* gaseous TiCl4(py)⁺, doublet, cation of: tetrachloro(pyridine)titanium: ωB97X-D3(BJ) shortest Ti–Cl bond length (central atom to ligand) 2.128 Å, longest Ti–Cl distance from the central atom to a ligand 2.328 Å, d(Ti–N) 2.110 Å, smallest angle between two Ti–Cl bonds at the same Ti atom 65 degrees, largest ∠Cl–Ti–Cl 126 degrees, narrowest Cl–Ti–N angle 83 degrees